Ag5SnSb (P4/mmm); r2SCAN meta-GGA; formation energy: 0.08 eV per atom